First-principles data

TaHfSi2C4 (space group #156) | LDA | density of states within about 0.2 eV of the Fermi level 0.368 states/eV per atom
Ga2Zn2YLa (space group #164) | optB88-vdW (remark: doubtful: it includes the strain energy of another functional's geometry) | formation energy -0.56 eV/atom
Ge2SeTe, 2D sheet, ε_biax = -1.5% in plane | N12-SX (remark: doubtful: it relaxed to a cell whose proportions differ from the given one's by over 8%) | electron affinity 3.13 eV
Al4RuRh2 (space group #160), under biaxial strain of +2% in the (0001) plane | optB86b-vdW (remark: doubtful: the average over energy may be far from the value at the Fermi level itself, and can even change the other way) | density of states within about 0.2 eV of the Fermi level 0.725 states/eV per atom
V3Mo2Cr4 (space group P-3m1) | BEEF-vdW | volume 13.1 Å³/atom
Ta3WS6 (space group R3), +2.4% uniaxial strain along [11-20], other dimensions held | PBEsol | density of states within about 0.2 eV of the Fermi level 0.535 states/eV per atom | energy relative to the unstrained cell 5.215 meV/atom | uniaxial stress, positive in tension 3.942 GPa
2H-copper(I) aluminate | MN15-L | median energy of the optical transitions 4.704 eV
SnV6Ta4Si (space group #164) | PET-OMat-S (machine-learned potential) | bulk modulus 181 GPa